Simulation summary

amorphous In-Zn mixed oxide with a molar In-to-Zn ratio of 1:2, O atom (bonded to 3 In and 1 Zn; 3.71 Å from the defect) at interstitial H (charge +1; as a hydroxyl; nearest metals Zn at 2.4 Å, Zn at 2.4 Å, Zn at 2.5 Å, Zn at 2.6 Å and In at 2.8 Å)
functional: HSE06 on r²SCAN geometries
remark: such values missed their lab check; a learned potential made the glass
¹⁷O quadrupole coupling constant (C_Q): -2.29 MHz